Crystal; Symmetry; Case; Theory; Result
monoclinic silver manganese chromium sulfide Ag2MnCr2S6; C2/m, monoclinic; -; r2SCAN meta-GGA; shortest nearest-neighbor distance 2.355 Å
rhombohedral Cd4ZnSSe4 (11-20); R3m, rhombohedral; 6.3 Å thick film; HSE06 hybrid DFT; CBM depth below vacuum 3.78 eV